Calculated properties

Ta4Nb2C5 in C2/m
functional: AM05
density of electronic states g(E) within roughly 0.4 eV on either side of the Fermi level: 0.347 states/eV per atom

In12GaSn3 in P4/mmm, neutral In vacancy (site 3 of 5), 32-atom cell
functional: r²SCAN+SOC
density of electronic states g(E) within roughly 0.4 eV on either side of the Fermi level: 0.469 states/eV per atom

orthorhombic CoPd₇Pt in Imm2, No. 44
functional: DFT (r2SCAN)
density of electronic states g(E) within roughly 0.4 eV on either side of the Fermi level: 1.005 states/eV per atom
spin polarisation of the electronic states near the Fermi level: -30.32 %
largest on-site spin moment: 2.322 μ_B

tetragonal Ba₃GaO₅ in I4/mcm, No. 140, O-site F (14-fold site), 1-in-20 replacement
functional: r²SCAN+D3(BJ)
density of electronic states g(E) within roughly 0.4 eV on either side of the Fermi level: 0.947 states/eV per atom

PdAu in Pmma, neutral Pd-on-Au antisite, 32-atom cell
functional: DFT (r2SCAN)
density of electronic states g(E) within roughly 0.4 eV on either side of the Fermi level: 0.941 states/eV per atom

orthorhombic Pd₇Au₃Zn₂ in Fmmm, No. 69, Zn-site Hg, 1-in-6 replacement
functional: DFT-PBEsol
density of electronic states g(E) within roughly 0.4 eV on either side of the Fermi level: 0.737 states/eV per atom

triclinic Ti₃Au₃Zn₃AlGa₂ in P1̄, No. 2
functional: DFT-PBEsol
density of electronic states g(E) within roughly 0.4 eV on either side of the Fermi level: 0.587 states/eV per atom
G_Hill: 62.11 GPa
Hill Young's modulus E_H: 161.6 GPa
frequency of the highest optical mode at Γ in the computed cell: 340.0 cm⁻¹
excess enthalpy over a mechanical mixture of Pmmm TiAuZnGa and Pmmm TiAuZnAl: 0.182 meV per atom
Poisson's ratio (Hill): 0.301

tetragonal zirconium monosulfide (ZrS) in P4/nmm, No. 129, Zr-site W, dopant: W, 12.5%
functional: DFT-PBEsol
density of electronic states g(E) within roughly 0.4 eV on either side of the Fermi level: 0.492 states/eV per atom

orthorhombic Ag₁₂InAu₃ in Fmm2, No. 42
functional: DFT-PBEsol
density of electronic states g(E) within roughly 0.4 eV on either side of the Fermi level: 0.266 states/eV per atom
excess enthalpy over a mechanical mixture of Pmmn Ag₃In and Pmmn Ag₃Au: -2.708 meV per atom

Sr2PtZn3Ga4 in C222, Al substituting for Zn (5-fold site), 1 in 9
functional: DFT-PBEsol
density of electronic states g(E) within roughly 0.4 eV on either side of the Fermi level: 0.426 states/eV per atom

Ti4WCo3 in P4/mmm, Zr substituting for Ti (next to 4 Co, 6 Ti and 4 W), 1 in 16
functional: DFT-PBEsol
density of electronic states g(E) within roughly 0.4 eV on either side of the Fermi level: 1.023 states/eV per atom

tetragonal MnFe₄Al₃ in P4/mmm, No. 123, Al-site Zn (8-fold site), 1-in-12 replacement
functional: DFT-PBEsol
remark: doubtful
density of electronic states g(E) within roughly 0.4 eV on either side of the Fermi level: 1.095 states/eV per atom
spin polarisation of the electronic states near the Fermi level: -3.17 %
total magnetic moment per cell: 13.35 μ_B

tetragonal RhPt₂Zn₄ in I4/mmm, No. 139, neutral native Pt interstitial, 28 atoms per supercell
functional: DFT-PBEsol
density of electronic states g(E) within roughly 0.4 eV on either side of the Fermi level: 0.275 states/eV per atom

orthorhombic Y₅Ni₂As in Fmmm, No. 69, neutral vacancy on the Ni sublattice, 32 atoms per supercell
functional: DFT-PBEsol
density of electronic states g(E) within roughly 0.4 eV on either side of the Fermi level: 0.945 states/eV per atom

monoclinic Sr₃Ag₃Zn₈ in C2/m, No. 12, Zn-site Ga (5-fold site), 1-in-16 replacement
functional: hybrid DFT (HSE06)
density of electronic states g(E) within roughly 0.4 eV on either side of the Fermi level: 0.390 states/eV per atom

Pt4Cu2Al9 in P3m1, Hg substituting for Al (site 6 of 9), 1 in 27
functional: OFR2
density of electronic states g(E) within roughly 0.4 eV on either side of the Fermi level: 0.200 states/eV per atom

orthorhombic uranium borocarbide (UBC) in Cmcm, No. 63, neutral vacancy on the B sublattice, 24 atoms per supercell
functional: BEEF-vdW
density of electronic states g(E) within roughly 0.4 eV on either side of the Fermi level: 1.514 states/eV per atom

hexagonal WNi₂ in P6/mmm, No. 191, neutral W on the Ni site, 36 atoms per supercell
functional: hybrid DFT (HSE06)
remark: doubtful
density of electronic states g(E) within roughly 0.4 eV on either side of the Fermi level: 0.550 states/eV per atom

BaCaZn in P4/nmm, Ag substituting for Zn, 1 in 8
functional: DFT-PBEsol
density of electronic states g(E) within roughly 0.4 eV on either side of the Fermi level: 0.930 states/eV per atom

tetragonal V₇Pd in I4/mmm, No. 139, Pd-site Ni, 1-in-4 replacement
functional: DFT-PBEsol
density of electronic states g(E) within roughly 0.4 eV on either side of the Fermi level: 1.059 states/eV per atom

PdCoO₂ delafossite, Pd-site Cu, 1-in-7 replacement
functional: hybrid DFT (HSE06)
remark: doubtful: the average over energy may be far from the value at the Fermi level itself, and can even change the other way
density of electronic states g(E) within roughly 0.4 eV on either side of the Fermi level: 0.066 states/eV per atom

orthorhombic Ti₉Sc₂Al₂₅ in Immm, No. 71, middle dopant pair
functional: hybrid DFT (HSE06)
density of electronic states g(E) within roughly 0.4 eV on either side of the Fermi level: 0.427 states/eV per atom

D022 vanadium trialuminide, vanadium-site Si, 1-in-9 replacement
functional: vdW-DF-cx
density of electronic states g(E) within roughly 0.4 eV on either side of the Fermi level: 0.466 states/eV per atom

triclinic Y₃Au₇Ga₄ in P1̄, No. 2, neutral vacancy on the Y sublattice (site 1 of 2), 28 atoms per supercell
functional: r²SCAN+SOC
density of electronic states g(E) within roughly 0.4 eV on either side of the Fermi level: 0.428 states/eV per atom